brookite TiO2, +1.8% shear strain between [010] and [001] by DFT (r2SCAN) → average nearest-neighbor distance 1.890 Å, minimum first-shell distance around O 1.872 Å, longest O–X distance (X = first-shell neighbor) 2.078 Å
NbWSe4 (C2/m), +2% biaxial strain in the (100) plane, other dimensions held by PBE+D3(BJ) → average nearest-neighbor distance 2.559 Å, minimum first-shell distance around Se 2.545 Å, longest Se–X distance (X = first-shell neighbor) 2.615 Å
Ru3Pt (#221), on the lattice of Fe3Pt by DFT (PBEsol) → average nearest-neighbor distance 2.607 Å, average of the 12 shortest interatomic distances from the Ru site 2.607 Å
HfTiBr8 (P2), on the lattice of HfTiCl8 by PBE+D3(BJ) → average nearest-neighbor distance 2.454 Å, mean first-shell distance at the Br site 2.551 Å
GdOBr (#129), -3% biaxial strain in the (001) plane, other dimensions held by PBE+D3(BJ) → average nearest-neighbor distance 2.528 Å, minimum first-shell distance around Br 3.102 Å, longest Br–X distance (X = first-shell neighbor) 3.997 Å
cubic CsPbF3 (Pm-3m), +1.5% biaxial strain in the (001) plane, other dimensions held by DFT (PBEsol) → average nearest-neighbor distance 2.620 Å, minimum first-shell distance around F 2.402 Å, longest F–X distance (X = first-shell neighbor) 2.438 Å
ordered MgS0.5Te0.5 (#156), +2% biaxial strain in the (11-20) plane, other dimensions held by DFT (PBEsol) → average nearest-neighbor distance 2.562 Å, minimum first-shell distance around Te 2.742 Å, longest Te–X distance (X = first-shell neighbor) 2.836 Å
Li4RuIrO6 (C2), +2.4% biaxial strain in the (010) plane, other dimensions held by DFT (PBE) → average nearest-neighbor distance 2.063 Å, minimum first-shell distance around O 2.019 Å, longest O–X distance (X = first-shell neighbor) 2.282 Å
TaInSe2 (#187), +3% shear strain between [0001] and [1-100] by DFT (PBEsol) → average nearest-neighbor distance 2.664 Å, minimum first-shell distance around Ta 2.571 Å, longest Ta–X distance (X = first-shell neighbor) 2.573 Å
YHf2Nb (#25), on the lattice of ScHf2Nb by DFT (PBE) → average nearest-neighbor distance 3.018 Å, average of the 12 shortest interatomic distances from the Y site 3.145 Å
PbZrO3 (#221) by DFT (LDA) (remark: doubtful) → average nearest-neighbor distance 2.224 Å
PdSn4 (Ccce), on the lattice of AuSn4 by DFT (LDA) → average nearest-neighbor distance 2.796 Å, average of the 8 shortest interatomic distances from the Pd site 2.800 Å